Q: What does HISS+SOC give for orthorhombic HgPbTeSe [Pmm2]?
A: The theoretical band gap is 0.27 eV.

Task: estimate the evGW0@r2SCAN result for Mg4SeTe3 [R3m] (-0.8% biaxial strain in the (0001) plane).
Answer: theoretical band gap 3.62 eV

Task: estimate the HSE06 hybrid DFT result for cubic Cu2ZnAl [Fm-3m] (cell parameters taken from Ir2ZnAl).
Answer: theoretical band gap 0.00 eV

Q: What does B1WC give for tetragonal ordered CuBr0.5I0.5 [P4_2cm]?
A: The theoretical band gap is 3.16 eV.

Task: estimate the rSCAN result for cubic MgTiPd2 [Fm-3m] (cell parameters taken from MgHfPd2).
Answer: theoretical band gap 0.00 eV

Q: What does DFT (PBEsol) give for L12 CrNi3 [Pm-3m]?
A: The theoretical band gap is 0.00 eV.

Q: What does HSE06 hybrid DFT give for SrCu4P2 [R-3m]?
A: The theoretical band gap is 0.00 eV.

Q: What does HSE06 hybrid DFT give for Al3N2As [I-4m2] (on the lattice of Ga3N2As)?
A: The theoretical band gap is 0.00 eV.